Calculated properties

r²SCAN predicts that a Zn atom (bonded to 4 O; 3.19 Å from the defect) at interstitial H (charge -1; as a hydroxyl; nearest metals In at 2.5 Å, Zn at 2.5 Å, In at 2.8 Å, Ga at 2.9 Å and In at 3.0 Å) in amorphous InGaZnO4 of low density (4.75 g/cm³) (remark: not checked against measurements; a learned potential made the glass; metals trap two of the electrons, and in HSE06 such forms are almost never as stable as charge +1; without the cell's charged background, about 0.2 eV higher per unit of positive charge; with the core hole its sign may differ) has an initial-state Zn 1s binding-energy shift (relative to its element's mean in the defect-free film) of -0.38 eV and an initial-state Zn 1s binding-energy shift (relative to the same atom without the defect) of -0.43 eV. r²SCAN gives a Zn atom (with a share of the trapped electrons; neighbours O at 1.93 and 2.04 Å; nearest metal Zn at 2.48 Å; 2.03 Å from the defect) at an O vacancy holding one H (charge -1; as H on metal; the missing O was bonded to 1 In and 3 Zn; nearest metals Zn at 1.9 Å, Zn at 2.0 Å, Zn at 2.1 Å, In at 2.1 Å and Zn at 3.0 Å) in amorphous ternary oxide containing indium and zinc in a mole ratio of 1 to 3 (remark: not checked against measurements; a learned potential made the glass; it may ionize in a larger cell; metals trap two of the electrons, and in HSE06 such forms are almost never as stable as charge +1; without the cell's charged background, about 0.2 eV higher per unit of positive charge; with the core hole its sign may differ) an initial-state Zn 1s binding-energy shift (relative to its element's mean in the defect-free film) of 1.21 eV and an initial-state Zn 1s binding-energy shift (relative to the same atom without the defect) of 1.14 eV. r²SCAN gives a Zn atom (bonded to 4 O; 3.14 Å from the defect) at an O vacancy holding two H (charge 0; as two H on metals; the missing O was bonded to 2 In and 1 Zn; nearest metals Zn at 1.9 Å, In at 2.0 Å, In at 2.1 Å, In at 3.1 Å and In at 3.4 Å) in amorphous ternary oxide containing indium and zinc in a mole ratio of 1 to 1 (remark: not checked against measurements; a learned potential made the glass; includes a lasting rearrangement of the glass; with the core hole its sign may differ) an initial-state Zn 1s binding-energy shift (relative to its element's mean in the defect-free film) of -0.03 eV and an initial-state Zn 1s binding-energy shift (relative to the same atom without the defect) of 0.08 eV. r²SCAN predicts that a Zn atom (bonded to 3 O; to 4 O without the defect; 1.70 Å from the defect) at an O vacancy (charge 0; the missing O was bonded to 4 Zn; nearest metals Zn at 1.6 Å, Zn at 1.7 Å, Zn at 1.7 Å, Zn at 1.9 Å and Zn at 3.7 Å) in amorphous ternary oxide containing gallium and zinc in a mole ratio of 1 to 5 (remark: not checked against measurements; a learned potential made the glass; with the core hole its sign may differ) has an initial-state Zn 1s binding-energy shift (relative to its element's mean in the defect-free film) of 1.20 eV and an initial-state Zn 1s binding-energy shift (relative to the same atom without the defect) of 0.93 eV. r²SCAN gives a Zn atom (bonded to 4 O; 1.87 Å from the defect) at an O vacancy (charge +2; the missing O was bonded to 3 In and 1 Zn; nearest metals Zn at 1.9 Å, In at 2.1 Å, In at 2.4 Å, In at 2.9 Å and In at 3.3 Å) in amorphous ternary oxide containing indium and zinc in a mole ratio of 2 to 1 (remark: not checked against measurements; a learned potential made the glass; includes a lasting rearrangement of the glass; without the cell's charged background, about 0.2 eV higher per unit of positive charge; with the core hole its sign may differ) an initial-state Zn 1s binding-energy shift (relative to its element's mean in the defect-free film) of 0.08 eV and an initial-state Zn 1s binding-energy shift (relative to the same atom without the defect) of -0.09 eV. r²SCAN predicts that a Zn atom (bonded to 5 O; to 4 O without the defect; 3.09 Å from the defect) at an O vacancy (charge 0; the missing O was bonded to 2 In, 1 Ga and 1 Zn; nearest metals Zn at 1.5 Å, In at 1.9 Å, Ga at 2.5 Å, In at 2.6 Å and Zn at 3.1 Å) in a-InGaZnO (In:Ga:Zn = 2:1:2) (remark: not checked against measurements; a learned potential made the glass; with the core hole its sign may differ) has an initial-state Zn 1s binding-energy shift (relative to its element's mean in the defect-free film) of 0.02 eV and an initial-state Zn 1s binding-energy shift (relative to the same atom without the defect) of 0.12 eV. r²SCAN predicts that a Zn atom (bonded to 4 O; 3.08 Å from the defect) at an O vacancy (charge +2; the missing O was bonded to 2 Ga and 1 Zn; nearest metals Zn at 2.6 Å, Ga at 3.0 Å, Zn at 3.1 Å, Ga at 3.1 Å and In at 3.1 Å) in a-InGaZnO (In:Ga:Zn = 1:1:4) (remark: not checked against measurements; a learned potential made the glass; includes a lasting rearrangement of the glass; without the cell's charged background, about 0.2 eV higher per unit of positive charge; with the core hole its sign may differ) has an initial-state Zn 1s binding-energy shift (relative to its element's mean in the defect-free film) of 0.11 eV and an initial-state Zn 1s binding-energy shift (relative to the same atom without the defect) of -0.10 eV. r²SCAN gives a Zn atom (bonded to 4 O; 2.66 Å from the defect) at interstitial H (charge -1; as a hydroxyl; nearest metals Zn at 2.6 Å, Zn at 2.6 Å, Zn at 2.6 Å, Zn at 2.7 Å and Zn at 2.7 Å) in amorphous ternary oxide containing gallium and zinc in a mole ratio of 2 to 1 (remark: not checked against measurements; a learned potential made the glass; metals trap two of the electrons, and in HSE06 such forms are almost never as stable as charge +1; includes a lasting rearrangement of the glass; without the cell's charged background, about 0.2 eV higher per unit of positive charge; with the core hole its sign may differ) an initial-state Zn 1s binding-energy shift (relative to its element's mean in the defect-free film) of -0.20 eV and an initial-state Zn 1s binding-energy shift (relative to the same atom without the defect) of -0.13 eV. r²SCAN predicts that a Zn atom (bonded to 4 O; 3.35 Å from the defect) at interstitial H (charge -1; as H on metal; nearest metals Zn at 1.7 Å, In at 2.0 Å, In at 2.6 Å, Zn at 3.0 Å and Ga at 3.1 Å) in a-InGaZnO (In:Ga:Zn = 5:1:6) (remark: not checked against measurements; a learned potential made the glass; usually not the lowest form at this charge; without the cell's charged background, about 0.2 eV higher per unit of positive charge; with the core hole its sign may differ) has an initial-state Zn 1s binding-energy shift (relative to its element's mean in the defect-free film) of 0.17 eV and an initial-state Zn 1s binding-energy shift (relative to the same atom without the defect) of -0.14 eV. r²SCAN predicts that a Zn atom (bonded to 4 O; 2.26 Å from the defect) at interstitial H (charge +1; as a hydroxyl; nearest metals Zn at 2.3 Å, Zn at 2.5 Å, Zn at 2.5 Å, In at 2.6 Å and In at 2.7 Å) in a-InGaZnO (In:Ga:Zn = 3:1:2) (remark: not checked against measurements; a learned potential made the glass; without the cell's charged background, about 0.2 eV higher per unit of positive charge; with the core hole its sign may differ) has an initial-state Zn 1s binding-energy shift (relative to its element's mean in the defect-free film) of 0.32 eV and an initial-state Zn 1s binding-energy shift (relative to the same atom without the defect) of -0.11 eV. r²SCAN predicts that a Zn atom (bonded to 4 O; 3.59 Å from the defect) at an O vacancy holding two H (charge +2; as one H on metal and a hydroxyl; the missing O was bonded to 1 In and 3 Zn; nearest metals Zn at 2.0 Å, Zn at 2.0 Å, In at 2.1 Å, Zn at 2.4 Å and Zn at 3.6 Å) in a-InGaZnO (In:Ga:Zn = 1:1:2) (remark: not checked against measurements; a learned potential made the glass; without the cell's charged background, about 0.2 eV higher per unit of positive charge; with the core hole its sign may differ) has an initial-state Zn 1s binding-energy shift (relative to its element's mean in the defect-free film) of -0.13 eV and an initial-state Zn 1s binding-energy shift (relative to the same atom without the defect) of 0.07 eV. r²SCAN predicts that a Zn atom (bonded to 5 O; to 4 O without the defect; 3.91 Å from the defect) at an O vacancy (charge 0; the missing O was bonded to 1 In, 1 Ga and 1 Zn; nearest metals Zn at 1.5 Å, Ga at 1.6 Å, In at 2.5 Å, Ga at 3.1 Å and Ga at 3.1 Å) in a-InGaZnO (In:Ga:Zn = 1:3:2) (remark: not checked against measurements; a learned potential made the glass; with the core hole its sign may differ) has an initial-state Zn 1s binding-energy shift (relative to its element's mean in the defect-free film) of -0.33 eV and an initial-state Zn 1s binding-energy shift (relative to the same atom without the defect) of -0.04 eV. r²SCAN gives a Zn atom (neighbours O at 1.95, 1.98, 2.05 and 2.07 Å; nearest metal In at 3.11 Å) in a-InGaZnO (In:Ga:Zn = 1:3:6) (defect-free quenched configuration #3) (remark: not checked against measurements; a learned potential made the glass) an initial-state Zn 1s binding-energy shift (relative to its element's mean in the defect-free film) of -0.27 eV. r²SCAN gives a Zn atom (bonded to 4 O; 3.26 Å from the defect) at interstitial H (charge -1; as a hydroxyl; nearest metals Zn at 2.5 Å, Zn at 2.7 Å, Zn at 2.8 Å, Ga at 2.9 Å and Ga at 3.0 Å) in amorphous ternary oxide containing gallium and zinc in a mole ratio of 1 to 2 (remark: not checked against measurements; a learned potential made the glass; it may ionize in a larger cell; metals trap two of the electrons, and in HSE06 such forms are almost never as stable as charge +1; without the cell's charged background, about 0.2 eV higher per unit of positive charge; with the core hole its sign may differ) an initial-state Zn 1s binding-energy shift (relative to its element's mean in the defect-free film) of 0.22 eV and an initial-state Zn 1s binding-energy shift (relative to the same atom without the defect) of 0.02 eV. r²SCAN predicts that a Zn atom (with a share of the trapped electrons; neighbours O at 1.89, 1.98 and 2.27 Å; nearest metal Ga at 2.33 Å; 1.76 Å from the defect) at an O vacancy holding one H (charge -1; as H on metal; the missing O was bonded to 2 In and 1 Zn; nearest metals Ga at 1.1 Å, Zn at 1.8 Å, Zn at 2.0 Å, In at 3.3 Å and Zn at 3.4 Å) in amorphous In-Ga-Zn oxide (In:Ga:Zn = 3:1:1) (remark: not checked against measurements; a learned potential made the glass; it may ionize in a larger cell; metals trap two of the electrons, and in HSE06 such forms are almost never as stable as charge +1; without the cell's charged background, about 0.2 eV higher per unit of positive charge; with the core hole its sign may differ) has an initial-state Zn 1s binding-energy shift (relative to its element's mean in the defect-free film) of 0.74 eV and an initial-state Zn 1s binding-energy shift (relative to the same atom without the defect) of 0.70 eV. r²SCAN gives a Zn atom (bonded to 4 O; 3.37 Å from the defect) at an O vacancy (charge 0; the missing O was bonded to 2 In, 1 Ga and 1 Zn; nearest metals In at 1.9 Å, In at 2.2 Å, Ga at 2.4 Å, Zn at 3.0 Å and Zn at 3.4 Å) in amorphous In-Ga-Zn oxide (In:Ga:Zn = 2:1:3) (remark: not checked against measurements; a learned potential made the glass; includes a lasting rearrangement of the glass; with the core hole its sign may differ) an initial-state Zn 1s binding-energy shift (relative to its element's mean in the defect-free film) of 0.12 eV and an initial-state Zn 1s binding-energy shift (relative to the same atom without the defect) of 0.00 eV.